Q: What does r²SCAN+rVV10 give for Ce-substituted Hf₀.₅Zr₀.₅O₂ with the tetragonal P42/nmc structure and an Ce cation fraction of 6.25% (lattice-matched to the polar phase's (111) plane under -2% biaxial strain, own minimum-energy orientation, cation disorder from a single Hf₁₅Zr₁₅Ce₂O₆₄ SQS) (remark: the tetragonal cell is distorted, and is tetragonal only on average)?
A: The effective coordination number of Ce is 7.1, the mean bond length of Ce is 2.290 Å, the effective coordination number of Hf is 6.3, the mean bond length of Hf is 2.123 Å, the effective coordination number of Zr is 6.2 and the mean bond length of Zr is 2.134 Å.